DFT results

RPBE-D3//r2SCAN+rVV10 gives SiMe3Cl adsorbed on hydroxylated hexagonal La2O3(0001), with 10.0 OH per nm² (0.83 intact molecules per nm²) (remark: not checked against measurements; one of several forms of this termination; the surface is metastable, as it has a lower form; at best metastable, as a reacted form is lower in r2SCAN+rVV10) a binding energy to the surface (negative if bound) of -0.68 eV. HSE06-D3(BJ)//r2SCAN+rVV10 with a ωB97M-V cluster correction gives the etch step (*Ge)(*GeH)2GeF + HF(g) + HF(g) → (*Ge)(*GeH)GeF2 + *GeH2 + HF(g) (HF breaking the Ge-Ge chain bond, with a second HF as the proton's relay) on H-Ge(110) surface with each top Ge atom singly terminated (in-plane cell area of 1.36 nm²) (remark: not checked against measurements) a total adsorption energy of the two co-adsorbed reactants (negative for exothermic adsorption) of -0.82 eV, a net energy change from isolated reactants to isolated products of 0.47 eV, a relative energy of the adsorbed product state (separated reactants = 0) of 0.12 eV and a desorption energy of the gas-phase product of 0.35 eV. DFT-HSE06 predicts that Cu1 Sc1 Si1 (space group P-62m) (r²SCAN geometry) has a vF (Fermi-surface average) of 5.24 ×10⁵ m/s. HSE06 on r2SCAN geometries predicts that the N PKA in aluminum nitride (space group P63mc) (B4 (wurtzite) structure, knock-on atom with 4 bonds to Al, 192-atom box at 0 K, knock-on direction [0.19 0.81 -1 0.17], 14° from aiming at a first neighbour, Al atom at forward distance 1.8 Å and lateral offset 0.4 Å, one simulation with 61.6 eV initial kinetic energy) (remark: not checked against measurements) has a maximum potential energy along the trajectory relative to the perfect crystal of 44.35 eV. rev-vdW-DF2 gives CH3CH(CH3)NCHCHNC(CH2)CH3 on the Al/Co-terminated (110) surface of CoAl a nearest surface Co distance from adsorbate C of 2.01 Å, a nearest surface Al distance from adsorbate C of 2.37 Å, a nearest surface Co distance from adsorbate H of 1.73 Å, a nearest surface Al distance from adsorbate N of 1.92 Å, a nearest surface Co distance from adsorbate N of 2.01 Å and a length of the C–H bond in the adsorbed state of 1.18 Å. transition-state theory on r2SCAN+rVV10 gives the reaction O-SiPh(OMe)2* + H2O → O-SiPh(OH)(OMe)* + MeOH (co-reactant's ligand exchange; following O-H* + SiPh(OMe)3 → O-SiPh(OMe)2* + MeOH; the grafted Si is bonded to one O of the surface) on α-cristobalite SiO2(101) with 4.9 single silanols per nm² (1.63 nm² cell) (remark: this method missed its lab check on barriers; a higher saddle may lie on the way) a log10 of the rate in s⁻¹ per unoccupied site for gas-phase reactant at 1 Torr crossing the barrier at 100 °C of -4.6, a log10 of the rate in s⁻¹ per unoccupied site for gas-phase reactant at 1 Torr crossing the barrier at 200 °C of -3.5, a log10 of the rate in s⁻¹ per unoccupied site for gas-phase reactant at 1 Torr crossing the barrier at 300 °C of -2.9, a log10 of the rate in s⁻¹ per unoccupied site for gas-phase reactant at 1 Torr crossing the barrier at 400 °C of -2.4, a lg(k/s⁻¹), adsorbed state → TS, at 100 °C of -3.8 and a lg(k/s⁻¹), adsorbed state → TS, at 200 °C of -0.7. RPBE//rev-vdW-DF2 predicts that the reaction Ti(CH3CH(CH3)O)N* → Ti(CH3CH(CH3)O)* + N* on N/Ti-terminated TiN(100) has an activation barrier relative to the adsorbed reactant of 3.12 eV. RPBE//rev-vdW-DF2 gives Mo(CO)3(a) → Mo(CO)2(a) + CO(a) at the Si-terminated MoSi2(112) surface, tetragonal polymorph an activation barrier relative to the adsorbed reactant of 0.84 eV. r2SCAN-D4//ωB97X-D3(BJ) predicts that the gas-phase dissociative ionization e⁻ + In(CH2tBu)Cl2 → InCl2⁺ + CH2tBu + 2 e⁻ (remark: not checked against measurements) has a minimum energy thermochemically required for the reaction at 0 K of 10.61 eV. r2SCAN+rVV10 gives w-AlN with 6.25% Si and 2.08% compensating vacancies on the cation sublattice ((0001) epitaxial film, -1% biaxial strain, alloy modeled by one Al44Si3N48 SQS) a mass density ρ of 3.314 g cm⁻³, an effective polar phonon frequency for E ⊥ c of 685 cm⁻¹ and an effective frequency of polar phonons polarised along c of 630 cm⁻¹. r2SCAN+rVV10 gives the reaction O-H* + RuCpEt(CO)2 → O-RuEt(CO)2* + CpH (RuCpEt(CO)2 = dicarbonyl(cyclopentadienyl)(ethyl)ruthenium) on non-crystalline Ta2O5 with 4.7 surface OH groups per square nanometer (supercell area of 1.27 nm²) (remark: not checked against measurements; one patch of a glass that a learned potential made; the slab has a lower form) a reaction energy to the adsorbed products, relative to the separated reactants of -0.26 eV, an E(separated products) − E(separated reactants) of 0.83 eV and a desorption energy of the gaseous by-product of 1.09 eV. HSE06-D3(BJ)//r2SCAN+rVV10 predicts that the reaction AlH* + F* + H2(g) → AlH2* + HF(g) at a top Al atom (originally bonded to 3 F and 3 O) on fluorinated α-phase Al2O3(0001) with 10.2 F per square nanometre (1.37 nm² cell of a rebuilt version of the surface) (remark: not checked against measurements; a state may be metastable; the starting site has a lower form; the surface has many rebuilt forms, and lower ones may exist) has a reaction energy ΔE for taking up the ligand of 2.54 eV. r2SCAN+rVV10 predicts that a free-standing ZrO2 slab (parent phase: tetragonal P42/nmc, orientation: (001), cation layers: 6) (clean surfaces, relaxed under symmetry constraints at biaxial strain ε = +3%, indices of the 3.6 × 3.6 × 5.2 Å bulk cell) (remark: not checked against measurements; keeps its phase only while its symmetry is held) has a ⟨d_bond⟩ in cation layer 1 from the surface (both faces averaged) of 2.076 Å, a ⟨d_bond⟩ in cation layer 2 from the surface (both faces averaged) of 2.138 Å and a ⟨d_bond⟩ in cation layer 3 from the surface (both faces averaged) of 2.161 Å. RPBE//rev-vdW-DF2 gives the decomposition SiFI2* → SiFI* + I* over Si-terminated PtSi(011), indexed with b < a < c (remark: not checked against measurements) a ΔEr (each adsorbed species calculated separately) of -0.25 eV. DFT-r2SCAN predicts that Si at the Mo(110)/TiN(111) coincidence interface with Ti-terminated TiN (area per solute 0.98 nm², supercell with 14:13 surface cells, rotation angle 0.8°, in-plane strains in TiN of 0.2% and -2.7%) (remark: not checked against measurements; an idealized interface, with no sites tried inside the TiN) has a free-surface segregation energy in molybdenum, solute on the Mo fracture surface, referenced to a bulk substitutional site (negative if bound) of -1.17 eV. RPBE//PBE0-D3(BJ) predicts that the gas-phase reaction Ru(C2H5)Cp(CO)2 → RuCp(CO)2 + C2H5 (remark: not checked against measurements) has an enthalpy of reaction at 298 K of 172.4 kJ/mol. PBE0-D3(BJ)//ωB97X-D3(BJ) predicts that the gas-phase dissociative electron attachment e⁻ + Se(NH2)(OiPr) → Se(NH2) + OiPr⁻ (remark: not checked against measurements) has a minimum energy thermochemically required for the reaction at 0 K of 0.54 eV. DFT-PBEsol gives tetragonal (P42/nmc) ZrO2 with Ge on 6.25% of the cation sites (clamped to the polar phase's (111) plane at -3% biaxial strain, in its own lowest orientation, one quasi-random Zr30Ge2O64 cell) (remark: not checked against measurements; the tetragonal cell is distorted, and is tetragonal only on average) a min(apc, bpc, cpc) of 5.048 Å, a pseudocubic lattice parameter bpc, with apc ≤ bpc ≤ cpc of 5.057 Å and a largest of the three pseudocubic cell lengths of 5.239 Å. B3LYP-D4/C-PCM gives the first transition state in the aqueous cleavage of the Si-O bond of Si(OSiH3)2(OH)-OSiH3 (a cluster model of SiO2) by OH⁻ (3 further explicit waters, etchant at 1 mol/L, associative path; at this point: Si-O forms and 2 H transfers) a d(Si–O) for the bond to the leaving group of 1.652 Å, a magnitude of the imaginary wavenumber of 197 cm⁻¹, a silicon–oxygen separation along the forming bond of 2.111 Å and an angle between the forming bond and the leaving-group bond of 84 °. HSE06 on r2SCAN geometries predicts that a Zn atom (bonded to 4 O; 3.82 Å from the defect) at interstitial H (charge -1; as H on metal; nearest metals Zn at 1.7 Å, In at 1.9 Å, Zn at 2.6 Å, Zn at 2.8 Å and Zn at 3.2 Å) in amorphous In-Zn-O with In:Zn = 1:3 (remark: such values missed their lab check; a learned potential made the glass; usually not the lowest form at this charge) has a QCC C_Q for Zn-67 of 33.5 MHz. harmonic transition-state theory on rev-vdW-DF2 gives the reaction Al(CH3)2(Cp)* → Al(CH3)2* + (Cp)* on Al-terminated θ-CuAl2(001) (remark: this method missed its lab check on barriers; DFT didn't follow the whole path) a log10(kf/s⁻¹) at 200 °C of 11.1, a log10(kf/s⁻¹) at 300 °C of 11.4, a log10(kf/s⁻¹) at 400 °C of 11.6, a base-10 logarithm of the per-site reverse rate constant in s⁻¹ at 300 °C and unit coverages of 7.5 and a log10 of the reactive sticking coefficient at 300 °C of -0.2. r2SCAN on r2SCAN+rVV10 geometries gives a free-standing (101) film of 8 cation layers cut from polar orthorhombic (Pca21) HfO2 (polar axis c, with 3 HF taken up on each face per 36 Å² cell) (remark: not checked against measurements; includes the effect of the field from its faces' net charge; it may have no barrier to the lower form; only metastable) a surface excess energy per unit area relative to the parent crystal and gaseous HF at 0 K, averaged over both sides of -0.541 J/m^2, an energy measured from the monoclinic (P21/c) bulk and a reservoir of free HF at 0 K of -91.9 meV per cation and an energy of adsorption on the initially bare film, per HF (negative when energetically favoured) of -1.998 eV. optB88-vdW//rev-vdW-DF2 predicts that the reaction OH* → H* + O* on Co/Si-terminated CoSi(100) precovered with 15.4 Si per nm² (1.17 nm² cell) (remark: not checked against measurements; the surface itself rearranges; the layer rearranges into a higher form than its reference, and a lower one may exist) has a ΔEr (each adsorbed species calculated separately) of -0.63 eV. DFT-r2SCAN predicts that a Zn atom (bonded to 4 O; to 5 O without the defect; 3.36 Å from the defect) at an O vacancy (charge 0; the missing O was bonded to 1 In and 2 Ga; nearest metals In at 1.6 Å, Ga at 1.7 Å, Ga at 2.9 Å, In at 3.1 Å and Zn at 3.4 Å) in amorphous In-Ga-Zn oxide (In:Ga:Zn = 1:2:1) (remark: not checked against measurements; a learned potential made the glass; includes a lasting rearrangement of the glass; with the core hole its sign may differ) has a Zn 1s XPS binding energy shift (initial-state approximation) referenced to the mean of all Zn sites in the defect-free film of 0.39 eV and a Zn 1s binding energy shift without final-state effects, relative to the same atom in the absence of the defect of 0.38 eV. PBEsol on rescaled RPBE geometries gives F trapped at a vacancy in Ni (space group Fm-3m) (ferromagnetic, vacancies in equilibrium, under 1 bar of F2, if no compound forms) (remark: not checked against measurements) a common logarithm of the equilibrium F-to-host atom ratio in solid solution at 100 °C of -11.6, a common logarithm of the equilibrium F-to-host atom ratio in solid solution at 400 °C of -7.5 and a common logarithm of the equilibrium F-to-host atom ratio in solid solution at 800 °C of -5.5. RPBE predicts that W self-diffusion along the Σ19 (116)[1-10] symmetric tilt grain boundary in bcc W (remark: the same calculation in r2SCAN missed its lab check; may depend on the cell's width) has a W self-interstitial migration energy along [33-1] of 2.81 eV. B3LYP-D4/C-PCM gives the second transition state in the aqueous cleavage of the Si-N bond of Si(OH)3-NH2 (a cluster model of silicon nitride) by water (no further explicit waters, etchant at 1 mol/L, associative path; at this point: Si-N breaks) a d(Si–N) for the bond to the leaving group of 2.643 Å and a magnitude of the imaginary wavenumber of 148 cm⁻¹. r2SCAN+rVV10 predicts that antipolar o-HfO2 (Pbca) with Ti substituted at 6.25% of the cation sites (polar-phase (111) in-plane lattice, ε∥ = -3%, this phase in its lowest-energy epitaxial orientation, single quasirandom Hf30Ti2O64 supercell) (remark: not checked against measurements) has a min(apc, bpc, cpc) of 4.923 Å, a pseudocubic lattice parameter bpc, with apc ≤ bpc ≤ cpc of 4.982 Å and a largest of the three pseudocubic cell lengths of 5.150 Å. r2SCAN with half a core hole gives an O atom (neighbours In at 2.05 Å (which has 5 O), In at 2.09 Å (5 O), In at 2.18 Å (6 O); 2.54 Å from the defect) at an O vacancy (charge 0; the missing O was bonded to 4 In; nearest metals In at 1.9 Å, In at 2.1 Å, In at 2.2 Å, In at 2.4 Å and Zn at 3.5 Å) in amorphous In-Zn-O with In:Zn = 1:1 (spectrum broadened by 1 eV, photon energies calibrated using the experimental ZnO peak) (remark: such values missed their lab check; a learned potential made the glass; it may ionize in a larger cell) an O K-edge absorption onset at a cross section of 0.25 Mb of 531.09 eV, a centre of gravity of the oxygen K-edge X-ray absorption spectrum over 528–548 eV of 538.16 eV, an E_peak (O K-edge XAS, peak 1 of 3) of 532.5 eV, an E_peak (O K-edge XAS, 2nd of 3 peaks) of 538.3 eV and an oxygen K-edge NEXAFS peak position (3rd peak out of 3) of 545.4 eV. PBEsol on HSE06 geometries gives P substituting for O (P(O)) in periclase (magnesium oxide) (charge +2, spin 1/2, about C2 symmetry, nucleus: O with 1 P at 1.74 Å and 4 Mg at 2.07 to 2.26 Å, 1.74 Å from the atom with the most spin) (remark: this charge is never the stable one) an isotropic hyperfine parameter a for ¹⁷O of -0.49 MHz, an anisotropic ¹⁷O hyperfine coupling constant b (A∥ = a + 2b) of -7.02 MHz, an electric quadrupole interaction constant eQV_zz/h of O-17 of -8.23 MHz and a Voronoi spin population of the atom of 0.040 electrons. TASK predicts that oxygen vacancy with 2 incorporated hydrogen atoms near the interface of amorphous HfO2 on amorphous InGa3Zn2O8 (at a depth of 1.4 Å in amorphous InGa3Zn2O8 from interface 1) (remark: one site in one model; a metastable level in HSE06; the glass itself may hold the carrier; the passivant doesn't stay bonded at the defect; includes a wider rearrangement of the stack; the same calculation in HSE06 missed its lab check) has a Fermi level above the amorphous InGa3Zn2O8 VBM at which charge states +1 and 0 have equal formation energy of 1.95 eV. r2SCAN-D4//ωB97X-D3(BJ) gives Bi(SiH3)(g) dissociating to Bi(g) and SiH3(g) (remark: not checked against measurements) a bond dissociation energy D_0 of 1.94 eV.